Crystal & Symmetry & Case & Functional & Remark & E$_{form}$ [eV] \\
\hline
rhombohedral Al$_{3}$B$_{2}$As$_{5}$ & R3m & neutral $\mathrm{v_{B}}$ (site 1 of 2), 70-atom cell, from the pure elements & AM05 & doubtful: it includes the strain energy of another functional's geometry & 0.58 \\
pašavaite (Pb$_{2}$Pd$_{3}$Te$_{2}$) & - & neutral $\mathrm{v_{Pd}}$ (10-fold site), 28-atom cell, from the pure elements & r²SCAN+rVV10 & doubtful: it includes the strain energy of another functional's geometry & 0.87 \\